With r2SCAN, we obtain for Nb<sub>5</sub>TaZr<sub>2</sub>O<sub>12</sub> (P1, no. 1) an average distance from Ta to its 5 nearest neighbors of 2.117 Å.
With r2SCAN, we obtain for NbTa<sub>5</sub>Zr<sub>2</sub>O<sub>12</sub> (P1, no. 1) an average distance from Ta to its 5 nearest neighbors of 2.134 Å.